Calculated properties

amorphous Ga-Zn oxide (Ga:Zn = 1:5), Zn atom (neighbours O at 1.90, 1.91 and 1.98 Å; nearest metal Zn at 3.03 Å; 3.19 Å from the defect) at interstitial H (charge +1; as a hydroxyl; nearest metals Zn at 2.5 Å, Zn at 2.6 Å, Zn at 2.6 Å, Zn at 2.7 Å and Zn at 2.7 Å) by LAK ΔSCF on r²SCAN geometries (remark: not checked against measurements; a learned potential made the glass; includes a lasting rearrangement of the glass; without the cell's charged background, about 0.2 eV higher per unit of positive charge) => Zn 2p core-level shift (CLS) from the mean Zn binding energy in the pristine film 0.74 eV
amorphous In-Zn-O with In:Zn = 1:5, Zn atom (with a share of the trapped electrons; neighbours O at 1.95 and 2.00 Å; nearest metal Zn at 2.37 Å; 4.43 Å from the defect) at interstitial H (charge -1; as a hydroxyl; nearest metals Zn at 2.4 Å, Zn at 2.5 Å, Zn at 2.7 Å, Zn at 2.8 Å and Zn at 2.8 Å) by r²SCAN ΔSCF (remark: not checked against measurements; a learned potential made the glass; it may ionize in a larger cell; metals trap two of the electrons, and in HSE06 such forms are almost never as stable as charge +1; without the cell's charged background, about 0.2 eV higher per unit of positive charge) => Zn 2p core-level shift (CLS) from the mean Zn binding energy in the pristine film 0.23 eV